DFT results

monoclinic hafnium oxide (space group P21/c), point defect C(O), charge +4, on the O site with 3 Hf at 2.04 to 2.14 Å / r²SCAN (remark: such values missed their lab check, which had only other elements; the frozen core may make Hf's shifts 10 to 20% too large) / initial-state Hf 4f binding-energy shift from the perfect crystal (one atom 2.0 Å from the defect's centre): 0.71 eV / initial-state Hf 4f binding-energy shift from the perfect crystal (one atom 2.4 Å from the defect's centre): 1.04 eV / initial-state Hf 4f binding-energy shift from the perfect crystal (one atom 2.9 Å from the defect's centre): 1.00 eV / initial-state Hf 4f binding-energy shift from the perfect crystal (one atom 3.2 Å from the defect's centre): 1.12 eV